First-principles data

## thortveitite-type Ca2As2O7 (C2/m)
r²SCAN+rVV10 results
volume: 14.2 Å³ per atom

## Mn3Ni2PdAs3 (manganese nickel palladium arsenide) (Imm2, no. 44)
DFT-r2SCAN results
volume: 15.7 Å³ per atom